substitutional Mg on an Ga site with added H near the amorphous SiO<sub>2</sub>/amorphous InGaZnO<sub>4</sub> interface, d<sub>int</sub> = 2.7 Å (in a-InGaZnO<sub>4</sub>, from interface #1) / r²SCAN (remark: one site in one model; not checked against measurements) / E<sub>bind</sub> (> 0 if bound) relative to interstitial H 6.0 Å into amorphous InGaZnO<sub>4</sub>, E<sub>F</sub> at VBM (a-InGaZnO<sub>4</sub>): -0.08 eV / H dissociation energy to interstitial H 6.0 Å into a-InGaZnO<sub>4</sub>, E<sub>F</sub> at mid-gap of a-InGaZnO<sub>4</sub>: 0.51 eV / binding energy (positive if bound) relative to interstitial H 6.0 Å into the amorphous InGaZnO<sub>4</sub>, Fermi level at the CBM of amorphous InGaZnO<sub>4</sub>: 0.51 eV